DFT results

Compound; Space group; Method; Remark; net spin moment [μ_B/atom]
monoclinic Tl2BiSbTe4; P2/m; r2SCAN+rVV10; -; 0.00
orthorhombic TlBa2FeO5; Ima2; r2SCAN+U; -; 0.00
Cu4TiTe4; P-43m; r2SCAN meta-GGA; -; 0.00
rhombohedral LiSbO3; R3c; r2SCAN meta-GGA; -; 0.00
Zr3Te2; I4/mmm; r2SCAN+rVV10; -; 0.00
orthorhombic Co2Ge3O8; Pmn2_1; r2SCAN+U; the magnetic order is undecided; 0.00
rhombohedral Pd4Ga3Ge; R3; r2SCAN meta-GGA; -; 0.00
hexagonal Sr3Rh(CN)3; P6_3/m; r2SCAN meta-GGA; -; 0.00
GaVO4; C2/m; r2SCAN+U; -; 0.00
monoclinic Cu2HgSiTe3Se; Cm; r2SCAN meta-GGA; -; 0.00
orthorhombic ErNi5B2; Immm; r2SCAN meta-GGA; 4f moments left out; 0.00
orthorhombic La2Rh; Pnma; r2SCAN meta-GGA; -; 0.00
orthorhombic CaRe2Si2; Imma; r2SCAN meta-GGA; -; 0.00
monoclinic GeSbTe; C2/m; rev-vdW-DF2; -; 0.00
orthorhombic VW4O12; Fmm2; r2SCAN+U; the magnetic order is undecided; 0.00
tetragonal HfV2O6; P4_2/mnm; r2SCAN+U; -; 0.22
rhombohedral Li2BiCo3O8; R-3m; r2SCAN+U; -; 0.00
trigonal CaZrTeO6; P312; r2SCAN meta-GGA; -; 0.00
monoclinic ZnMnSi2O6; C2/c; r2SCAN meta-GGA; -; 0.00
orthorhombic ScInTe3; Cmc2_1; HSE06+D3; -; 0.00
triclinic Mg2MnSbO6; P1; r2SCAN+U; -; 0.00
triclinic InP3O9; P-1; HSE06 hybrid DFT; -; 0.00
trigonal Ge2SiAs3; P-3m1; r2SCAN+rVV10; -; 0.00
ScVO; P4/nmm; r2SCAN meta-GGA; -; 0.00